First-principles data

DFT-r2SCAN gives VS (space group Pmmn) a net magnetization of 0.00 μB per atom.
r2SCAN+rVV10 gives NaZnBi (space group F-43m) an enthalpy of formation of -0.24 eV atom⁻¹.